Simulation summary

r2SCAN gives a Cu₂As contact to GaN(0001) an interface energy E_int of 1.23 J/m2.
r2SCAN gives a Mo₃Si contact to Si(110), with interfacial Ag an interface energy E_int of 1.36 J/m2.
r2SCAN gives NbIr3 on 4H-SiC(0001) an interface energy E_int of 1.28 J/m2.
r2SCAN predicts that a V₃Ge contact to GaSb(001) has an interface energy E_int of 1.34 J/m2.
r2SCAN predicts that a Gd₃Si₅ contact to AlGaN₂(000-1) has an interface energy E_int of 0.56 J/m2.
r2SCAN predicts that a CaSi contact to CdS(10-10) has an interface energy E_int of -1.67 J/m2.
r2SCAN predicts that ZrSi2 on Si(110), with segregated Sb has an interface energy E_int of 1.29 J/m2.
r2SCAN gives a ScPd₃ contact to Si(110) an interface energy E_int of -0.05 J/m2.
r2SCAN gives ErSi on Ge(001) an interface energy E_int of -0.14 J/m2.
r2SCAN predicts that a La contact to β-Ga₂O₃(100) has an interface energy E_int of -9.27 J/m2.
r2SCAN gives a ScCu₂Ga contact to 3C-SiC(110) an interface energy E_int of 1.81 J/m2.
r2SCAN predicts that Ni3Si on Si(110), with segregated Ti has an interface energy E_int of 0.23 J/m2.